{"compound": "intermetallic Nb5VW2", "space_group": "I4/mmm, tetragonal", "method": "r²SCAN", "states at the Fermi level [per eV per atom]": 1.05}
{"compound": "La2FeCo", "space_group": "R3m", "method": "r2SCAN+rVV10", "log moment slope with log volume": 0.96, "hydrostatic bulk modulus [GPa]": 32.3}
{"compound": "RbInP2O7", "space_group": "P21/c, monoclinic", "method": "r²SCAN", "electrons per atom (filled shells, Rb 4p)": 6.0, "band centre from the valence band top (filled shells, Rb 4p) [eV]": -8.22, "electrons per atom (filled shells, In 5s)": 0.5, "band centre from the valence band top (filled shells, In 5s) [eV]": -6.50, "electrons per atom (filled shells, In 5p)": 0.8, "band centre from the valence band top (filled shells, In 5p) [eV]": -4.78}
{"compound": "V4O7F5", "space_group": "C2, monoclinic", "method": "r2SCAN+U", "plasma frequency [eV]": 1.11, "rms Fermi velocity [×10⁵ m/s]": 1.52, "resistivity times mean free path [×10⁻¹⁶ Ω m²]": 70.4, "lowest plasma frequency [eV]": 0.48, "highest plasma frequency [eV]": 1.60, "resistivity times mean free path along best axis [×10⁻¹⁶ Ω m²]": 43.3}
{"compound": "Tl2IrBr2F4", "space_group": "C2/m, monoclinic", "method": "r2SCAN+rVV10", "hole mass within layers [m_e]": 1.3, "hole density of states mass [m_e]": 2.7, "effective density of valence states at 300 K [per cm³]": 1.1e+20, "distance to the next valence band of its spin [eV]": 0.12, "distance to the valence top of the other spin [eV]": 0.15}
{"compound": "Mg2Ti2Pt3", "space_group": "R3m", "method": "r²SCAN", "formation energy [eV per atom]": -0.9}
{"compound": "YSn2Se4", "space_group": "Cmcm", "method": "r2SCAN+rVV10", "resistivity times mean free path along worst axis [×10⁻¹⁶ Ω m²]": 38.4}
{"compound": "intermetallic MgIn2Sn2", "space_group": "P4/mbm, tetragonal", "method": "r²SCAN", "formation energy [eV per atom]": 0.1}
{"compound": "YAgPd6O8", "space_group": "Pm-3", "method": "r²SCAN", "elastic constant (C11) [GPa]": 282, "elastic constant (C12) [GPa]": 140, "elastic constant (C44) [GPa]": 38.0}
{"compound": "sodium calcium bromide (Na2Ca3Br8)", "space_group": "C2/m, monoclinic", "method": "r2SCAN+rVV10", "formation energy [eV per atom]": -2.1}
{"compound": "RbNa3Li12Si4O16", "space_group": "I4/m, tetragonal", "method": "r²SCAN", "electron effective mass [electron masses]": 0.56}
{"compound": "ZnAl4As4Se", "space_group": "R3m, rhombohedral", "method": "r²SCAN", "electron density of states mass [m_e]": 0.86, "effective density of conduction states at 300 K [per cm³]": 2e+19, "distance to the next conduction band [eV]": 0.49, "hole mass [m_e]": 0.87, "hole density of states mass [m_e]": 1.8, "effective density of valence states at 300 K [per cm³]": 6.1e+19}
{"compound": "Na3TbHo2S6", "space_group": "C2/m", "method": "r²SCAN", "electron effective mass [electron masses]": 0.54}
{"compound": "cesium rubidium cobalt chloride (Cs3RbCo2Cl8)", "space_group": "P-3m1, trigonal", "method": "r2SCAN+U+rVV10", "hole mass (in the ab plane) [m_e]": 20}
{"compound": "ordered In0.5Al0.5Sb", "space_group": "R3m, rhombohedral", "method": "r2SCAN+rVV10", "hole mass (in the ab plane) [m_e]": 0.23, "hole mass (along c) [m_e]": 0.96}
{"compound": "CuCoFeF6", "space_group": "P42nm", "method": "r2SCAN+U shifted to the HSE06 gap", "refractive index at long wavelengths": 2.01, "electronic permittivity": 4.02, "refractive index at 589 nm": 1.00, "birefringence at long wavelengths": 0.201, "birefringence at 589 nm": 0.336, "onset of direct absorption at 1 per μm [eV]": 1.32}
{"compound": "Cs3NaPb4", "space_group": "Cmcm", "method": "r²SCAN", "mean Bader basin volume (Cs) [Å³]": 45.6, "mean Bader basin volume (Na) [Å³]": 12.1, "mean Bader basin volume (Pb) [Å³]": 53.4}
{"compound": "MgRhAu", "space_group": "Cm", "method": "r²SCAN", "states at the Fermi level [per eV per atom]": 0.54}
{"compound": "cerium niobium tungsten nitride (Ce2NbWN6)", "space_group": "P21/c, monoclinic", "method": "r²SCAN", "plasma frequency [eV]": 2.22, "rms Fermi velocity [×10⁵ m/s]": 2.36, "resistivity times mean free path [×10⁻¹⁶ Ω m²]": 24.8, "lowest plasma frequency [eV]": 2.08, "highest plasma frequency [eV]": 2.29, "resistivity times mean free path along best axis [×10⁻¹⁶ Ω m²]": 23.4}
{"compound": "La2Cu2AsO2Te", "space_group": "P4mm, tetragonal", "method": "r²SCAN", "volume [Å³ per atom]": 19}
{"compound": "intermetallic YbRhSn", "space_group": "P-62m, hexagonal", "method": "r²SCAN", "nearest neighbours (Rh–Sn) [Å]": 2.76, "nearest neighbours (Yb–Rh) [Å]": 2.99}
{"compound": "barium lanthanum ruthenium oxide (Ba2LaRuO6)", "space_group": "R-3, rhombohedral", "method": "r²SCAN", "electrons per atom (filled shells, Ba 5p)": 5.9, "band centre from the valence band top (filled shells, Ba 5p) [eV]": -11.53, "electrons per atom (filled shells, La 5d)": 1.4, "band centre from the valence band top (filled shells, La 5d) [eV]": -3.02, "electrons per atom (filled shells, La 4f)": 0.3, "band centre from the valence band top (filled shells, La 4f) [eV]": -1.96}
{"compound": "zinc beryllium telluride (Zn3BeTe4)", "space_group": "I-42m, tetragonal", "method": "r2SCAN+rVV10", "hole mass (in the ab plane) [m_e]": 0.48, "hole mass (along c) [m_e]": 0.47}
{"compound": "chromium platinum antimonide (CrPt5Sb)", "space_group": "P4/mmm, tetragonal", "method": "r²SCAN", "states at Fermi level with spin-orbit coupling [per eV per atom]": 0.74}